Computed values

monoclinic KCuSc2S4 in P2_1/m by r²SCAN => computed Eg 1.6 eV
Dy2S3 in Pnma by r²SCAN => E_form -2.4 eV atom⁻¹
SrB2O4 in Pbcn by DD-r2SCANH with spin-orbit coupling => lowest direct band-to-band transition energy minus band gap in DD-r2SCANH 0.10 eV
WSe2, doped with 10^17.1 cm⁻³ Ta, grown at 600 °C with anion share 0.3 and 10^−3.5 bar of hydrogen, annealed at 425 °C by VASP (PBEsol) => log10 hole carrier concentration (cm-3) 17.02, supersaturation expressed as a chemical potential difference -1.18 eV
orthorhombic RhPtGe2 in Pmn2_1 by r²SCAN => crystallographic density Dx 11.70 g/cm3, formation energy ΔEcp relative to the most competing phases -18 meV atom⁻¹, cohesive energy per atom 5.29 eV atom⁻¹, N(EF) 0.14 per eV per atom
tetragonal ZrCu2 in I4/mmm by r²SCAN => crystallographic density Dx 7.93 g/cm3, cohesive energy per atom 4.61 eV atom⁻¹, N(EF) 0.37 per eV per atom
rhombohedral CdCl2 in R-3m by r2SCAN+rVV10 => crystallographic density Dx 4.11 g/cm3, formation energy ΔEcp relative to the most competing phases -135 meV atom⁻¹, cohesive energy per atom 2.75 eV atom⁻¹ [expt.: density 4.047 g/cm³ (hexagonal, 298 K), cohesive energy 2.57 eV per atom (heats of formation)]
tetragonal Ga2TeS2 in I4_1md by HSE => computed Eg 3.0 eV